First-principles data

| Crystal | Case | Theory | Remark | Hf 4f7/2 BE shift from the substrate signal [eV] |
|---|---|---|---|---|
| clean m-HfO2(-111) | surface Hf atom (bonded to 6 O, and to C of the adsorbate; 1.4 Å below the adsorbate-free surface's top heavy atom) beside intact adsorbed Pt(MeCp)Me3, θ = 0.76 nm⁻² | HSE06 ΔSCF on r²SCAN+rVV10 geometries | its lab check passed, but had no case like this; less sure for a transition metal in a compound | 0.12 |